Computed values

Within DFT-PBEsol, the (001) surface of TiO2 (space group Pnma) (4.5 Å film) is found to have a CBM depth below vacuum of 4.17 eV. As measured, TiO2 (phase not stated) has an electron affinity of 4.1 eV. Within DFT-PBE, scandium substituting for yttrium in YB₂C₂ (space group P4/mbm) (substituted fraction x = 1/8) is found to have a cell length a of 5.343 Å, a cell length c of 3.542 Å, an avg. dopant–NN distance (16 neighbors) of 2.675 Å and a per-atom volume change ΔV/V0 of -1.191 %. Within WC, a two-dimensional (2D) nanosheet of In₆Se₃Te₂S (remark: doubtful) is found to have an IP of 5.54 eV. a Ta₃CN₂(010) slab (space group Amm2) (9.2 Å thick film) was studied in DFT-PBE, where its work function Φ equals 4.47 eV.